| Crystal | Case | Functional | Remark | Result |
|---|---|---|---|---|
| octafluorocyclobutane adsorbed on bare W(110) | non-dissociative adsorption, θ = 0.88 nm⁻² | rev-vdW-DF2 | the same calculation in r2SCAN+rVV10 missed its lab check | adsorption energy (negative if bound) -0.28 eV |
| chd adsorbed on Al-terminated RuAl(100) precovered with 9.3 Al per nm² | 1.07 nm² cell, chd: 1,3-cyclohexadiene | RPBE//rev-vdW-DF2 | the same calculation in rev-vdW-DF2 missed its lab check on clean surfaces | adsorption energy E_ads (negative = bound) -0.42 eV; adsorption energy penalty vs. the clean surface (positive = weaker binding) 0.30 eV |
| SiH₃I(ads) on CoSi(100) with Co/Si termination | - | RPBE//rev-vdW-DF2 | the same calculation in rev-vdW-DF2 missed its lab check; some starts fell apart, so it may be short-lived | adsorption energy E_ads (negative = bound) -1.12 eV; E_form (ref. SiH₄(g), HI(g), H₂(g)) -1.74 eV |
| aniline adsorbed on dried amorphous SiO2, with strained, exposed Si and 1.4 free OH per nm² | non-dissociative adsorption, θ = 0.69 nm⁻² | ωB97M-V//r2SCAN+rVV10 | the same calculation in r2SCAN+rVV10 missed its lab check; one small patch, and a learned potential made the glass; the surface is metastable, as it has a lower form | adsorption energy (negative if bound) -1.87 eV |
| SiCl₄ on the (001) face of fluorinated monoclinic HfO₂ with 7.6 bridging F/nm² | non-dissociative adsorption, θ = 0.95 nm⁻² | r2SCAN+rVV10 | not checked against measurements; one of several forms of this termination; the surface is metastable, as it has a lower form; at best metastable, as a reacted form is lower in r2SCAN+rVV10 | adsorption energy (negative if bound) -0.57 eV |
| TiBr₄(ads) on a-Al₂O₃, OH site density 7.2 /nm² | non-dissociative adsorption, θ = 0.90 nm⁻² | HSE06-D3//r2SCAN+rVV10 | not checked against measurements; partly dissociated, with a bond stretched by over 18%; one small patch, and a learned potential made the glass; the surface is metastable, as it has a lower form; a bond of the surface opens | adsorption energy (negative if bound) -1.99 eV |
| surface-bound H₂O on silicon-terminated tetragonal WSi₂(112) | - | rev-vdW-DF2 | this method missed its lab check | adsorption energy E_ads (negative = bound) -0.45 eV |
| N2 adsorbed on Ru(10-11) | - | RPBE//rev-vdW-DF2 | the same calculation in rev-vdW-DF2 missed its lab check | adsorption energy E_ads (negative = bound) -0.08 eV; ΔE_f [NH₃(g)/H₂(g) reference] 1.52 eV |
| SiH3F adsorbed on Mo/Si-terminated tetragonal MoSi2(110) | - | rev-vdW-DF2 | this method missed its lab check | adsorption energy E_ads (negative = bound) -1.35 eV; E_form (ref. HF(g), SiH₄(g), H₂(g)) -2.45 eV |
| IrF₆ on the (111) surface of iridium precovered with 5.8 CH₃ species per nm² | supercell area of 1.03 nm² | optB88-vdW//rev-vdW-DF2 | the same calculation in rev-vdW-DF2 missed its lab check on clean surfaces | adsorption energy E_ads (negative = bound) -2.83 eV; adsorption energy penalty vs. the clean surface (positive = weaker binding) -0.30 eV |
| N2O adsorbed on hydroxylated monoclinic ZrO2(-111), with 4.5 bridging OH per nm² | coverage 0.75 per nm², intact | ωB97M-V//r2SCAN+rVV10 | not checked against measurements | adsorption energy (negative if bound) -0.54 eV |
| HfCl₄ on 1 ML H-capped Si(111) (one H atop each top Si) | non-dissociative adsorption, θ = 0.87 nm⁻² | RPA@PBEsol//r2SCAN+rVV10 | not checked against measurements | adsorption energy (negative if bound) -0.30 eV |
| atomic H adsorbed on Pt(111), with a quarter layer of O in fcc hollows (2×2) | θ = 0.94 nm⁻² | RPBE | not checked against measurements | adsorption energy (negative if bound) -2.51 eV; E_ad referenced to 0.5 H₂ -0.22 eV |
| InEt3 adsorbed on hydroxylated wurtzite ZnO(0001), with 5.6 bridging OH per nm² | non-dissociative adsorption, θ = 0.92 nm⁻² | rev-vdW-DF2//r2SCAN+rVV10 | not checked against measurements; the slab has an unscreened polarization field; at best metastable, as a reacted form is lower in r2SCAN+rVV10; a bond of the surface opens | adsorption energy (negative if bound) -1.38 eV |
| atomic Cl adsorbed on bare diamond(100), with symmetric dimers (2×1) | θ = 0.99 nm⁻² | ωB97M-V//r2SCAN+rVV10 | the same calculation in r2SCAN+rVV10 missed its lab check | adsorption energy (negative if bound) -2.98 eV; E_ad referenced to 0.5 Cl₂ -1.73 eV |
| CH₂/Rh(111), clean surface | non-dissociative adsorption, θ = 1.01 nm⁻² | vdW-DF2 | the same calculation in r2SCAN+rVV10 missed its lab check; at best metastable, as a reacted form is lower in r2SCAN+rVV10 | adsorption energy (negative if bound) -3.68 eV |